formula & space group & case & method & remark & result \\
\hline
Bi$_{2}$GeO$_{5}$ & Cmc2$_{1}$ & +2% (100) biaxial strain, out-of-plane dimension fixed & DFT-r2SCAN & - & orientationally averaged effective hole mass (harmonic average) 1.505 m_0; strain energy per atom 4.082 meV/atom; average in-plane stress (tensile positive) 2.437 GPa \\
La2ScInO6 & P21/c & at 6 GPa & DFT-HSE06 & doubtful & orientationally averaged effective hole mass (harmonic average) 1.179 m_0 \\
Tl$_{4}$C$_{2}$SeS$_{5}$ & C2 & - & vdW-DF & doubtful & orientationally averaged effective hole mass (harmonic average) 1.431 m_0 \\
VMg$_{2}$O$_{3}$ & Immm & uniaxially strained by +2% along [010] & DFT-PBEsol & - & orientationally averaged effective hole mass (harmonic average) 2.035 m_0; largest on-site spin moment 2.311 μ_B; strain energy per atom 3.310 meV/atom; σ$_{uniaxial}$ (tensile > 0) 5.756 GPa \\
CdZn4SSe4 & I-4m2 & - & DFT-r2SCAN & - & orientationally averaged effective hole mass (harmonic average) 0.313 m_0 \\
C$_{4}$H$_{2}$N$_{10}$O$_{7}$ & Pc & at 6 GPa & r2SCAN+D3(BJ) & - & orientationally averaged effective hole mass (harmonic average) 2.635 m_0 \\
C4Br2F6Te & C2/c & - & SG4 & - & orientationally averaged effective hole mass (harmonic average) 2.389 m_0 \\
LiNaFr$_{2}$Se$_{2}$ & P$\bar{4}$m2 & - & DFT-PBEsol & - & orientationally averaged effective hole mass (harmonic average) 0.966 m_0; Voigt–Reuss–Hill shear modulus 10.76 GPa; polycrystalline Young's modulus (Hill) 27.47 GPa; elastic constant C$_{11}$ 35.30 GPa; elastic constant C$_{12}$ 12.08 GPa \\
Sr2S3 & P-1 & - & MGGAC & doubtful & orientationally averaged effective hole mass (harmonic average) 1.111 m_0 \\
Mg2TiS4 & P-3m1 & - & TASK & - & orientationally averaged effective hole mass (harmonic average) 1.058 m_0 \\
Rb$_{2}$TeBr$_{2}$Cl$_{2}$I$_{2}$ & C2/m & uniaxially strained by -1.5% along [010] & DFT-r2SCAN & - & orientationally averaged effective hole mass (harmonic average) 1.126 m_0; strain energy per atom 0.336 meV/atom; σ$_{uniaxial}$ (tensile > 0) -0.169 GPa \\
C$_{6}$H$_{2}$B$_{2}$Cl$_{2}$O$_{4}$ & P$\bar{1}$ & - & DFT (LDA) & doubtful & orientationally averaged effective hole mass (harmonic average) 2.379 m_0 \\